DFT results

r2SCAN-D4//ωB97X-D3(BJ) gives the gas-phase dissociative electron attachment e⁻ + Rh(EtCp) → Rh + EtCp⁻ (remark: not checked against measurements; a ground state's spin is unsure; an atom's spin-orbit lowering may be too small) a thermochemical threshold energy at 0 K of 1.47 eV.
binary-encounter-Bethe (BEB) theory on Hartree-Fock orbitals with an ωB97M-V threshold predicts that gaseous SiH4 (name: silane) (remark: not checked against measurements) has an electron energy at the peak of the ionization cross section of 60 eV.
HSE06 on r2SCAN geometries gives heavily gallium-doped InAs (F-43m, 1.1×10²¹ dopant atoms/cm³ on 6.25% of the indium sites) (ordered doping with neutral centers, lattice parameters constrained to undoped r2SCAN+rVV10 values, excluding spin-orbit coupling) (remark: not checked against measurements) a band velocity relative to the undoped band's (corrected for the array's band folding, conduction band, at the level that one electron per dopant would reach) of 1, a spectral weight kept by the unfolded band (conduction band, at the level that one electron per dopant would reach) of 98 %, a share of the band on Ga (conduction band, at the level that one electron per dopant would reach) of 4.1 % and a share of the band on the replaced atom before doping (conduction band, at the level that one electron per dopant would reach) of 3.3 %.
a collision-limit estimate on CCSD(T)//PBE0-D3(BJ) predicts that the gas-phase reaction IrCp(CO)(PF3) → IrCp(CO) + PF3 (remark: not checked against measurements; a ground state's spin is unsure) has a log10 of an upper bound on the high-pressure rate constant in s⁻¹ (200 °C) of -13.1, a log10 of an upper bound on the high-pressure rate constant in s⁻¹ (300 °C) of -7.4 and a log10 of an upper bound on the high-pressure rate constant in s⁻¹ (400 °C) of -3.4.
r2SCAN+rVV10 predicts that wurtzite ZnO co-doped with Li (4.17% of cation sites) and Sc (4.17% of cation sites) (unstressed, disorder represented by a single Zn₄₄Li₂Sc₂O₄₈ quasirandom cell) has a mean Born effective charge of O (perpendicular to c) of -2.07 e and a mean Born effective charge of O (along c) of -2.13 e.
PBEsol predicts that (Sc, Cl) co-doped rutile TiO₂ with 1 Sc replacing Ti and 1 Cl replacing O in 8 formula units (single-domain Cm phase, lowest-energy configuration sampled, clamped at its stress-free lattice, 0 K, parent rutile axes ordered a ≤ b) (remark: the same calculation in r2SCAN+rVV10 missed its lab check; seems to include a switch that may be irreversible; the cell is polar, so this may be a frozen ferroelectric's response; undoped rutile TiO2 comes out much too soft) has a permittivity between fields of ±1 MV/cm (along a) of 122, a polarization induced by 1 MV/cm (along a, in the stiffer sense) of 5.89 μC/cm², an energy density stored at 1 MV/cm (along a, in the stiffer sense) of 2.77 J/cm³, a polarization induced by 1 MV/cm (along a, in the softer sense) of 15.50 μC/cm² and an energy density stored at 1 MV/cm (along a, in the softer sense) of 2.95 J/cm³.
ωB97M-V/SMD//B3LYP-D4 gives the first transition state in the aqueous cleavage of the B-O bond of B(OH)2-OSi(OH)3 (a cluster model of borosilicate glass) by H3PO4 (2 further explicit waters, etchant at 1 mol/L, associative path; at this point: B-O forms) a B-O Wiberg bond order (bond to the leaving group) of 0.86, an intrinsic atomic orbital charge on the central B of 0.92 e, an intrinsic atomic orbital charge on the leaving O of -0.89 e and a B-O Wiberg bond order (forming bond) of 0.31.
a collision-limit estimate on ωB97M-V//PBE0-D3(BJ) with Lindemann falloff gives the gas-phase reaction AlHBr2 → AlHBr + Br (remark: not checked against measurements) a log10 of an upper bound on the rate constant in s⁻¹ (300 °C, in 100 Pa of N2) of -24.9.
r2SCAN+rVV10//rev-vdW-DF2 gives the reaction Mo(CH2CHCH2)Cp(CO)* → MoCp(CO)* + CH2CHCH2* on Mo(321) (remark: the same calculation in rev-vdW-DF2 missed its lab check) an activation barrier from the adsorbed reactant of 0.54 eV.
PBE0-D3(BJ)/SMD//B3LYP-D4 with no outer waters and a literature proton hydration energy predicts that the aqueous half-reaction [RuO2F(OH)(H2O)] + H2O + 2 e⁻ ⇌ [RuF(OH)5]²⁻ (remark: the same calculation in ωB97M-V/SMD missed its lab check; the method's mean absolute error on like measurements is 0.38 V; a species may have a lower form) has a standard reduction potential vs SHE of 0.55 V.
r2SCAN-D4//PBE0-D3(BJ) gives the gas-phase reaction Ba(NMe2)2 → Ba(NMe2) + NMe2 (remark: not checked against measurements) a bond dissociation enthalpy at 298 K of 242.8 kJ/mol.
r2SCAN+rVV10//rev-vdW-DF2 predicts that the dissociation step H₂(a) → 2 H(a) over Ru(101̄5) with an adlayer of 5.9 C₂H₅ per nm² (supercell area of 1.35 nm²) (remark: the same calculation in rev-vdW-DF2 missed its lab check on clean surfaces' barriers; the layer rearranges into a lower form than its reference; the barrier may be too high, as the path starts above the reactants' lowest state; counts from the reactant's rearranged layer; the top may be too high, as its layer is in a higher form than the reactant's; the search may have missed a lower arrangement of the layer) has a reverse activation barrier from the separately adsorbed products of 1.64 eV.
r2SCAN+rVV10//rev-vdW-DF2 gives TaI₄(ads) on Al₃Ta(110) with Al termination (remark: the same calculation in rev-vdW-DF2 missed its lab check) an adsorption energy (negative if bound) of -3.49 eV and a formation energy (against Ta(s), HI(g) and H2(g)) of -5.85 eV.
CCSD(T)//ωB97X-D3(BJ) predicts that gaseous TaF(OH) (name: fluoro(hydroxo)tantalum) (remark: not checked against measurements; a ground state's spin is unsure) has a vertical ionization energy of 7.65 eV, an adiabatic ionization energy of 7.39 eV, a vertical electron affinity of 1.06 eV, an adiabatic electron affinity of 1.09 eV and an anion vertical detachment energy of 1.11 eV.
r2SCAN ΔSCF on r2SCAN+rVV10 geometries gives a surface Al atom (bonded to 4 O, and to F of the adsorbate; 1.5 Å below the adsorbate-free surface's top heavy atom) beside reacted ClF3 (split into ClFO (with O from the slab, with no bond to the surface) and 2 × F (on Al)) on amorphous Al2O3 with 7.2 OH per nm² (coverage 0.90 per nm²) (remark: its lab check passed, but had no case like this; one small patch, and a learned potential made the glass; the surface is metastable, as it has a lower form; other products may be lower) a core-level Al 2p3/2 binding-energy shift (relative to the substrate's own line) of 0.67 eV, an initial-state part of the Al 2p3/2 shift (relative to the substrate's own line) of 0.23 eV and a final-state (screening) part of the Al 2p3/2 shift (relative to the substrate's own line) of 0.44 eV.
ωB97X-D3(BJ) predicts that gaseous RuCpEt(CO)⁺ (doublet, cation of: carbonyl(cyclopentadienyl)(ethyl)ruthenium) has a shortest Ru-C distance (center to ligand) of 1.925 Å, a longest Ru-C distance (center to ligand) of 2.268 Å, a C-Ru-C angle of 85 degrees, a smallest C-Ru-Cp angle of 120 degrees and a largest C-Ru-Cp angle of 127 degrees.